DFT results

When K3(O2)Br (P4/mmm) is calculated with r²SCAN+rVV10, the E_form is -1.43 eV/atom.

We ran DFT-HSE06 on Li2MgNb3O8Ta (#166) and found that its E_form is -2.51 eV/atom.

We ran DFT-r2SCAN on ZrNbN (P4/nmm) and found that its E_form is -1.28 eV/atom.

We ran DFT-r2SCAN on Os2Pa (#20) and found that its E_form is -0.32 eV/atom.

We ran r²SCAN+rVV10 on As2S3 (#144) and found that its E_form is -0.14 eV/atom. In the lab, As2S3 (α, orpiment, P21/c) shows a formation enthalpy of -85.8 kJ/mol (298.15 K).

We ran DFT-r2SCAN on TlOCN (Ima2) and found that its E_form is -0.53 eV/atom.

We ran r²SCAN+rVV10 on BiSbTe (P3m1) and found that its E_form is -0.08 eV/atom.

We ran DFT-r2SCAN on BaIr4Si4 (#87) and found that its E_form is -0.83 eV/atom.